GeO₆Si₂ (space group C222, no. 21), +1.6% uniaxial strain along [100]
functional: HSE06@PBE
calculated band gap: 6.38 eV

GeNi₃Pd₃Si₂ (space group P6̄, no. 174)
functional: PET-OMat-S (machine-learned potential)
elastic modulus C44: 87.69 GPa

Ge₂InScTe₅ (space group P3m1, no. 156)
functional: rev-vdW-DF2
mean density of states in a window of roughly ±0.2 eV centred on EF: 0.427 states/eV per atom

BaO₆PbSn₂ (space group Amm2, no. 38)
functional: GGA-PBE
directional harmonic mean hole mass ⟨1/mh*⟩⁻¹: 1.411 mₑ

AlInO₃ (space group R32, no. 155)
functional: GGA-PBEsol
remark: doubtful: it includes the strain energy of another functional's geometry
formation enthalpy: -2.31 eV per atom

AlGa₂N₅Sc₂ (space group R3m, no. 160)
functional: LAK
remark: doubtful: it includes the strain energy of another functional's geometry
formation enthalpy: -1.11 eV per atom

AuSn₃ (space group Fm3̄m, no. 225)
functional: GGA-PBE
cell volume per atom: 25.0 A^3/atom

Ag₂As₂Sr (space group P4/nmm, no. 129)
functional: MS2
mean density of states in a window of roughly ±0.2 eV centred on EF: 0.296 states/eV per atom

MgTe₂Zn (space group R3̄m, no. 166)
functional: GGA-PBE
remark: doubtful
mean density of states in a window of roughly ±0.2 eV centred on EF: 0.280 states/eV per atom

As₂Ba₂Mn₃O₂ (space group I4/mmm, no. 139)
functional: HSEsol
remark: not the ground state
calculated band gap: 0.00 eV

CdI2-type tin diselenide, +3% uniaxial strain along [1-100], other dimensions held
functional: SevenNet-0+D3(BJ) (machine-learned potential)
min. optical phonon freq. at Γ (imag. as negative): 114.2 cm⁻¹

Ga₂InP₃ (space group I4̄m2, no. 119), +2.25% shear strain between [100] and [001]
functional: HSE06@PBE
calculated band gap: 1.97 eV